First-principles data

[HSE06] C20H28CoNa2O26 (space group P-1), (110) surface, ending in HO3 over CH5O, from the bulk band edges: E_vac − E_CBM = 3.8 eV
[r2SCAN] VCr2Ga (space group Ama2), (100) surface, ending in half a plane of Cr over VCrGa, pattern: 2 of 2 that end so: sphere-integrated magnetisation of the outermost chromium atoms = 3.47 Bohr magnetons, sphere-integrated magnetisation of the outermost vanadium atoms = 1.85 Bohr magnetons
[DD-RSH-CAM] tetragonal Hf3SiO8 (space group I-42m), vacancy on the oxygen sublattice (V_O), Wyck. 8i, x/a = 0.2, y/b = 0.2, z/c = 0.42: (2+/0) CTL above the VBM = 4.89 eV, (2+/0) CTL below the CBM = 2.63 eV, (0/1-) CTL above the VBM = 6.35 eV, (0/1-) CTL below the CBM = 1.16 eV, (1-/2-) CTL above the VBM = 6.74 eV, (1-/2-) CTL below the CBM = 0.78 eV
[HSE06] wurtzite-stannite Cu2ZnGeS4, (120) slab, terminated by CuS over ZnS and CuS, from the bulk band edges: ionization energy = 5.5 eV